hexagonal MoWS2Se2 [#187], +1% biaxial strain in (0001), no Poisson relaxation / PET-OMAD-S+D3(BJ) (machine-learned potential) / strain energy Es 3.068 meV/atom / direction-averaged in-plane stress σip (positive for tension) 2.744 GPa
PbSnNb2O6 [P4/mmm] / MACE-MPA-0 (machine-learned potential) / cell volume per atom 14 Å³/atom
tetragonal Ni3Co3FeMn [#115], (001) plane strained biaxially by +2.4% / DFT (PBEsol) / cell volume per atom 11 Å³/atom
lacunar spinel AlMo4S8 [#216] / AM05 (remark: doubtful: the smearing may have much effect on the result) / highest spin moment of any atom 0.001 μB